crystal	symmetry	case	functional	remark	result
tungsten trisulfide	P4/ncc, tetragonal	two-dimensional structure, N = 3 layers	PBE+D3(BJ)	-	EA 4.79 eV
intermetallic TaNbFe₄Al₂	R3̄m, rhombohedral	-	optB88-vdW	doubtful: the gap is so narrow that the bands may be inverted	hole conductivity effective mass (directional harmonic mean) 0.506 m_e
potassium tetrafluoroaluminate	I4̄m2, tetragonal	(1 0 0) surface, 18.3 Å thin film	GGA-PBE	doubtful	smallest interatomic separation 1.694 Å
intermetallic Be₂Cu	Fd3̄m, cubic	Pd_Cu defect, 12.5% Pd substitution	GGA-PBE	-	electronic density of states near the Fermi level (within about 0.4 eV) 0.173 states/eV per atom
Ge2 Si1	C222₁, orthorhombic	-	GGA-PBEsol	-	volume per atom 19.5 A^3/atom
niobium	Im3̄m, cubic	(1 1 0) surface, 9.2 Å thin film	GGA-PBEsol	-	avg. NN distance r_NN 2.744 Å; extent of the slab's atomic coordinates along the surface normal 6.751 Å; smallest interatomic separation 2.744 Å
tantalum molybdenum nitride TaMoN₂	P3̄m1, trigonal	-	SevenNet-l3i5 (machine-learned potential)	-	volume per atom 10.9 A^3/atom
W3Se4S2	-	sheet	rev-vdW-DF2	-	EA 3.80 eV
Ga1 Se1 Te1 Tl1	-	two-dimensional structure	PBE+D3(BJ)	doubtful	workfunction 4.66 eV
manganese iron germanide Mn₃Fe₃Ge₂	Amm2, orthorhombic	Co_Mn defect (site 1 of 2), 8.33% Co substitution	GGA-PBE	-	electronic density of states near the Fermi level (within about 0.4 eV) 0.919 states/eV per atom; spin polarisation near the Fermi level 5.60 %; net magnetic moment of the simulation cell (spin only) 43.13 Bohr magnetons; maximum site-projected spin moment 2.041 Bohr magnetons
As1 In3 P2	I4/mmm, tetragonal	Si_In defect (next to 1 As and 5 P), substituted fraction x = 1/15	GGA-PBEsol	-	electronic density of states near the Fermi level (within about 0.4 eV) 0.441 states/eV per atom
strontium hafnium tantalum oxide SrHfTa₂O₈	Cm, monoclinic	-	GGA-PBEsol	-	theoretical band gap E_g 3.19 eV
PtPdSi2	P4mm	As substituting for Si (next to 4 Pd and 2 Pt), 1 in 16	GGA-PBE	-	lattice parameter a 3.438 Å; c-axis lattice parameter 5.017 Å; average of the 6 shortest interatomic distances from the doping site 2.624 Å; change in average atomic volume 1.265 %
ordered Ge₀.₇₅Si₀.₂₅	R3m, rhombohedral	(112̄0) surface, H-capped slab of thickness 7.9 Å	r²SCAN	-	VBM depth below vacuum 4.63 eV
zinc-blende yttrium nitride	-	neutral Nᵢ defect, supercell of 32 atoms	GGA-PBE	-	maximum atomic displacement in the host lattice 0.996 Å
titanium vanadium silicide TiVSi₄	P2/c, monoclinic	(0 0 1) surface, 8.7 Å thin film	LDA	-	surface energy 2.30 J m⁻²